Simulation summary

PBE gives an ultrathin sheet of MoTe<sub>2</sub> an electron affinity of 3.8 eV. PBE+D3(BJ) predicts that ZrTiN2Cl2 (Pmm2) (remark: doubtful) has a hole mass (harmonic mean over directions) of 0.479 m_e. PBE predicts that TaWO<sub>4</sub> (Cmmm) has a volume of 12 Å³/atom. PBE predicts that KScSTe (R3m) (-0.75% uniaxial strain along [11-20]) has a volume of 28 Å³/atom. PBEsol predicts that B<sub>3</sub>As<sub>2</sub>Sb (P3m1) (-2.4% uniaxial strain along [0001]) has an energy relative to the unstrained cell of 8.283 meV/atom and a uniaxial stress, positive in tension of -7.351 GPa. PBE predicts that CrZr<sub>2</sub>CN<sub>2</sub> (P3m1) (at 6 GPa) has a volume of 11 Å³/atom. MACE-MPA-0 (machine-learned potential) predicts that Li<sub>2</sub>SrTa<sub>2</sub>Se<sub>7</sub> (I4/mmm) (remark: without LO-TO splitting) has a highest zone-center phonon of 318 cm-1. r2SCAN gives TaReMoP<sub>3</sub> (Amm2) (remark: doubtful: it includes the strain energy of another functional's geometry) a formation energy of -0.6 eV/atom.